compound & symmetry & functional & result \\
\hline
CePu$_2$PN$_5$ & I4/mcm, no. 140 & r2SCAN meta-GGA & number of 5d electrons per cerium atom in filled states 1.3; cerium 5d band centre (filled states only, Fermi level at zero) -3.90 eV; number of 4f electrons per cerium atom in filled states 1.2; cerium 4f band centre (filled states only, Fermi level at zero) -0.52 eV; number of 6d electrons per plutonium atom in filled states 1.5; plutonium 6d band centre (filled states only, Fermi level at zero) -4.24 eV \\
ZrNiAuAl & P-6m2 & r2SCAN meta-GGA & number of 4d electrons per zirconium atom in filled states 3.1; zirconium 4d band centre (filled states only, Fermi level at zero) -2.69 eV; number of 3d electrons per nickel atom in filled states 8.9; nickel 3d band centre (filled states only, Fermi level at zero) -2.07 eV; number of 5d electrons per gold atom in filled states 9.5; gold 5d band centre (filled states only, Fermi level at zero) -6.03 eV \\
ordered Hf$_{0.5}$Zr$_{0.5}$N & P6$_3$/mmc, no. 194 & r2SCAN meta-GGA & number of 5d electrons per hafnium atom in filled states 2.2; hafnium 5d band centre (filled states only, Fermi level at zero) -5.28 eV; number of 4d electrons per zirconium atom in filled states 2.6; zirconium 4d band centre (filled states only, Fermi level at zero) -3.52 eV; number of 2p electrons per nitrogen atom in filled states 4.1; nitrogen 2p band centre (filled states only, Fermi level at zero) -5.44 eV \\
C$_{15}$H$_{10}$BF$_2$NO & P$\bar{1}$, no. 2 & r²SCAN+rVV10 & number of 2p electrons per oxygen atom in filled states 4.6; occupied O 2p band center relative to the valence band maximum -4.78 eV; number of 2p electrons per nitrogen atom in filled states 3.5; occupied N 2p band center relative to the valence band maximum -6.19 eV; number of 2p electrons per fluorine atom in filled states 5.5; occupied F 2p band center relative to the valence band maximum -4.90 eV \\
C$_4$H$_2$CuN$_2$O$_2$ & C2/c, no. 15 & r²SCAN+rVV10 & number of 2p electrons per nitrogen atom in filled states 3.4; occupied N 2p band center relative to the valence band maximum -4.60 eV; number of 1s electrons per hydrogen atom in filled states 0.7; occupied H 1s band center relative to the valence band maximum -6.21 eV \\
KLiI2 & Cmcm & r²SCAN+rVV10 & number of 3p electrons per potassium atom in filled states 6.0; occupied K 3p band center relative to the valence band maximum -12.73 eV; number of 5p electrons per iodine atom in filled states 5.7; occupied I 5p band center relative to the valence band maximum -1.07 eV \\
AgZn$_4$Ga$_5$ intermetallic & C2/m, no. 12 & r2SCAN meta-GGA & number of 4d electrons per silver atom in filled states 9.8; silver 4d band centre (filled states only, Fermi level at zero) -5.50 eV; number of 3d electrons per zinc atom in filled states 10; zinc 3d band centre (filled states only, Fermi level at zero) -7.86 eV; number of 4s electrons per gallium atom in filled states 1.3; gallium 4s band centre (filled states only, Fermi level at zero) -6.00 eV \\
V2CoNi6 & Fmmm & r2SCAN meta-GGA & number of 3d electrons per vanadium atom in filled states 3.9; vanadium 3d band centre (filled states only, Fermi level at zero) -2.66 eV; number of 3d electrons per cobalt atom in filled states 7.8; cobalt 3d band centre (filled states only, Fermi level at zero) -2.67 eV; number of 3d electrons per nickel atom in filled states 8.8; nickel 3d band centre (filled states only, Fermi level at zero) -2.24 eV \\
K3NpCl7 & Cm & r²SCAN+U & number of 3p electrons per potassium atom in filled states 6.0; occupied K 3p band center relative to the valence band maximum -11.49 eV; number of 6d electrons per neptunium atom in filled states 2.1; number of 5f electrons per neptunium atom in filled states 3.7; occupied Np 5f band center relative to the valence band maximum -0.96 eV; number of 3p electrons per chlorine atom in filled states 5.5 \\
AgInGeO$_4$ & I$\bar{4}$, no. 82 & r2SCAN meta-GGA & number of 4s electrons per germanium atom in filled states 0.5; occupied Ge 4s band center relative to the valence band maximum -7.59 eV; number of 4p electrons per germanium atom in filled states 1.0; occupied Ge 4p band center relative to the valence band maximum -4.60 eV; number of 2p electrons per oxygen atom in filled states 5.0; occupied O 2p band center relative to the valence band maximum -3.15 eV \\
Co$_2$NiRh$_5$ intermetallic & I4/mmm, no. 139 & r2SCAN meta-GGA & number of 3d electrons per cobalt atom in filled states 7.6; cobalt 3d band centre (filled states only, Fermi level at zero) -2.96 eV; number of 3d electrons per nickel atom in filled states 8.7; nickel 3d band centre (filled states only, Fermi level at zero) -2.05 eV; number of 4d electrons per rhodium atom in filled states 8.3; rhodium 4d band centre (filled states only, Fermi level at zero) -2.96 eV \\
TiPd$_2$Au$_2$ intermetallic & P2$_1$/m, no. 11 & r2SCAN meta-GGA & number of 3d electrons per titanium atom in filled states 2.7; titanium 3d band centre (filled states only, Fermi level at zero) -2.23 eV; number of 4d electrons per palladium atom in filled states 9.3; palladium 4d band centre (filled states only, Fermi level at zero) -2.91 eV; number of 5d electrons per gold atom in filled states 9.6; gold 5d band centre (filled states only, Fermi level at zero) -4.79 eV \\